We ran r2SCAN on As substituting for Ge (site 1 of 2) in SrGe2 (R-3m) (1 in 16) and found that its lattice parameter a is 4.125 Å, its c-axis lattice parameter is 31.83 Å, its mean dopant-site bond length (CN = 3) is 2.652 Å and its volumetric strain based on volume per atom is 0.205 %.
We ran PBEsol on BaPt2Cu3 (P6/mmm) and found that its elastic modulus C33 is 236.2 GPa, its elastic modulus C44 is 60.06 GPa, its Poisson's ratio (Hill) is 0.325, its longitudinal sound speed in the polycrystalline material is 3.971 km/s, its polycrystalline shear wave velocity is 2.022 km/s and its θD from elastic constants is 260.7 K.
We ran PBEsol on a (110)-oriented surface of Sr4PbS5 (I4/m) (13.3 Å thick) and found that its electron affinity is 1.66 eV.
We ran B3LYP on a neutral missing sulfur atom in Mo2SSe2Te (P3m1) (24 atoms/cell) and found that its calculated largest Eg near the Fermi energy is 0.743 eV and its calculated HOMO-LUMO energy gap ΔEHL is 0.743 eV.
When the (11-20) surface of SrCuAs (P-6m2) (8.3 Å film) is calculated with LDA (remark: doubtful: it includes the strain energy of another functional's geometry), the specific surface energy is 1.01 J/m^2.
We ran r2SCAN+SOC on Sc2Au3Ag (P4mm) and found that its near-Fermi-level density of states (DOS, window half-width ≈ 0.2 eV) is 0.339 states/eV per atom.
We ran PBEsol+DMFT on titanium incorporated on the copper sublattice in chalcopyrite CuBS2 (1 out of 10) and found that its largest persistent d-electron local moment in the paramagnet is 2.474 μ_B and its largest equal-time local magnetic moment of any d shell is 2.665 μ_B.
We ran PBEsol on Cu6BiAsS8 (F-43m) and found that its near-Fermi-level density of states (DOS, window half-width ≈ 0.4 eV) is 0.502 states/eV per atom and its enthalpy of mixing ΔH_mix from the P-43m end members Cu3AsS4 and Cu3BiS4 is 12.15 meV per atom.